* PtSrZn2 (#160): LDA density of states within about 0.2 eV of the Fermi energy 0.476 states/eV per atom, mean Fermi velocity ⟨v_F⟩ 6.092 10⁵ m/s
* O4Pb2Sn (#1), ε_biax = +4.5% in the (001) plane: LDA strain energy per atom 23.68 meV/atom, mean in-plane normal stress in the tension-positive convention 4.859 GPa